When a Zn substitutional on Li (ZnLi) in LiSbF6 (lithium hexafluoroantimonate) (space group R-3, No. 148) (1-in-4 replacement) is calculated with HSE06 (remark: doubtful), the total spin magnetic moment of the cell is 0.000 Bohr magnetons and the highest spin magnetic moment among all atomic sites is 0.000 Bohr magnetons. When a neutral Cs vacancy in CsTlIn2I4 (space group P2/m) (32-atom cell) is calculated with PBEsol, the total spin magnetic moment of the cell is 1 Bohr magnetons and the highest spin magnetic moment among all atomic sites is 0.325 Bohr magnetons. When an As substitutional on S (AsS) (site 1 of 2) in Ag2 Ga2 S3 Te1 (space group C2, No. 5) (1-in-12 replacement) is calculated with LDA (remark: doubtful), the total spin magnetic moment of the cell is 0.211 Bohr magnetons and the highest spin magnetic moment among all atomic sites is 0.071 Bohr magnetons. When a neutral Ba vacancy (site 1 of 2) in Ba3Sc2WO9 (space group P-3m1) (30-atom cell) is calculated with r²SCAN+D3(BJ)-ATM, the total spin magnetic moment of the cell is 2 Bohr magnetons and the highest spin magnetic moment among all atomic sites is 0.405 Bohr magnetons. When an Y substitutional on Gd (YGd) (site 2 of 2) in GdInO3 (gadolinium indate) (space group P6_3cm, No. 185) (1-in-6 replacement) is calculated with PBEsol, the total spin magnetic moment of the cell is 35 Bohr magnetons and the highest spin magnetic moment among all atomic sites is 6.869 Bohr magnetons. We ran HSE06 on a C substitutional on N (CN) (site 2 of 8) in ordered In0.125Al0.875N (space group Pm, No. 6) (1-in-16 replacement) and found that its total spin magnetic moment of the cell is 1 Bohr magnetons and its highest spin magnetic moment among all atomic sites is 0.354 Bohr magnetons. We ran HSEsol on a neutral Nb vacancy defect (Va_{Nb}) in Nb2 O6 V1 (space group P4_2/mnm, No. 136) (36-atom supercell) (remark: not the ground state) and found that its total spin magnetic moment of the cell is 7 Bohr magnetons and its highest spin magnetic moment among all atomic sites is 1.640 Bohr magnetons. We ran optB88-vdW on a P substitutional on Se (PSe) in Hf2 S4 Se2 Sn1 (space group P-3m1, No. 164) (1-in-8 replacement) (remark: doubtful: the moment doesn't fit the electron count, so bands are partly filled on this k-mesh) and found that its total spin magnetic moment of the cell is 0.779 Bohr magnetons and its highest spin magnetic moment among all atomic sites is 0.110 Bohr magnetons. We ran r²SCAN+rVV10 on a Na substitutional on In (NaIn) in corundum-type indium oxide (space group R-3c, No. 167) (1-in-16 replacement) and found that its total spin magnetic moment of the cell is 2 Bohr magnetons and its highest spin magnetic moment among all atomic sites is 0.278 Bohr magnetons. We ran PBEsol on a neutral Rb vacancy defect (VRb) (site 1 of 3) in Fr1 Rb3 Se2 (space group P-4m2, No. 115) (24-atom supercell) and found that its total spin magnetic moment of the cell is 0.927 Bohr magnetons and its highest spin magnetic moment among all atomic sites is 0.134 Bohr magnetons. When a Co substitutional on Pt (CoPt) in Hf1 Pt4 Sb4 Zr2 (space group Fmm2, No. 42) (1-in-12 replacement) is calculated with r²SCAN+rVV10 (remark: doubtful), the total spin magnetic moment of the cell is 0.300 Bohr magnetons and the highest spin magnetic moment among all atomic sites is 0.228 Bohr magnetons. We ran PBEsol on a neutral C interstitial in Ba3Rh2BiO9 (space group P-3m1) (30-atom cell) and found that its total spin magnetic moment of the cell is 2 Bohr magnetons and its highest spin magnetic moment among all atomic sites is 0.563 Bohr magnetons. When Sb substituting for Se (next to 3 Pt) in Sn3PtS6Se2 (space group P3m1) (1 in 6) is calculated with optB86b-vdW (remark: doubtful), the total spin magnetic moment of the cell is 0.005 Bohr magnetons and the highest spin magnetic moment among all atomic sites is 0.001 Bohr magnetons. When N substituting for O (next to 2 Sn and 2 Zn) in Zn4HfSnO8 (space group P2/m) (1 in 16) is calculated with r2SCAN, the total spin magnetic moment of the cell is 1 Bohr magnetons and the highest spin magnetic moment among all atomic sites is 0.561 Bohr magnetons. When a Hf substitutional on Fe (HfFe) in rhombohedral bismuth ferrite (space group R3c, No. 161) (1-in-6 replacement) is calculated with BEEF-vdW (remark: doubtful: the moment doesn't fit the electron count, so bands are partly filled on this k-mesh), the total spin magnetic moment of the cell is 4.376 Bohr magnetons and the highest spin magnetic moment among all atomic sites is 3.766 Bohr magnetons. When an Au substitutional on Cd (AuCd) in ordered Cd0.25Hg0.75S (space group Pmn2_1, No. 31) (1-in-4 replacement) is calculated with PBEsol (remark: doubtful), the total spin magnetic moment of the cell is 0.466 Bohr magnetons and the highest spin magnetic moment among all atomic sites is 0.094 Bohr magnetons. When a neutral Na vacancy defect (VNa) in cubic sodium tungstate (28-atom supercell) is calculated with PBEsol, the total spin magnetic moment of the cell is 0.999 Bohr magnetons and the highest spin magnetic moment among all atomic sites is 0.088 Bohr magnetons. We ran mBEEF on a H substitutional on O (HO) (next to 1 Cu and 2 Mo) in copper molybdate-III (space group P-1, No. 2) (12.5% H doping) (remark: not the ground state) and found that its total spin magnetic moment of the cell is 1 Bohr magnetons and its highest spin magnetic moment among all atomic sites is 0.546 Bohr magnetons. We ran LDA on Au substituting for Al in rhombohedral BiAlO3 (space group R3c) (1 in 8) and found that its total spin magnetic moment of the cell is 1.998 Bohr magnetons and its highest spin magnetic moment among all atomic sites is 0.865 Bohr magnetons. When P substituting for Ge (site 1 of 8) in SnGe8Si3 (space group P3m1) (1 in 32) is calculated with OFR2 (remark: doubtful: the moment doesn't fit the electron count, so bands are partly filled on this k-mesh), the total spin magnetic moment of the cell is 0.543 Bohr magnetons and the highest spin magnetic moment among all atomic sites is 0.031 Bohr magnetons. We ran r²SCAN+D4 on an Ag substitutional on Hg (AgHg) in ordered Hg0.25Zn0.75Se (space group P3m1, No. 156) (1-in-4 replacement) (remark: doubtful: the moment doesn't fit the electron count, so bands are partly filled on this k-mesh) and found that its total spin magnetic moment of the cell is 0.555 Bohr magnetons and its highest spin magnetic moment among all atomic sites is 0.094 Bohr magnetons. We ran r²SCAN+D3(BJ)-ATM on a neutral Al vacancy (site 1 of 3) in ScAlN2 (space group P4mm) (48-atom cell) (remark: doubtful: the moment doesn't fit the electron count, so bands are partly filled on this k-mesh) and found that its total spin magnetic moment of the cell is 1.165 Bohr magnetons and its highest spin magnetic moment among all atomic sites is 0.164 Bohr magnetons. When a Fe substitutional on Mn (FeMn) in Al1 Hf1 Mn4 (space group F-43m, No. 216) (1-in-16 replacement) is calculated with PBEsol (remark: doubtful: two programs disagree under PBEsol), the total spin magnetic moment of the cell is 6.807 Bohr magnetons. When a Na substitutional on Sr (NaSr) in H6 Os1 Sr2 (space group Fm-3m, No. 225) (1-in-8 replacement) is calculated with PBEsol, the total spin magnetic moment of the cell is 1 Bohr magnetons and the highest spin magnetic moment among all atomic sites is 0.115 Bohr magnetons.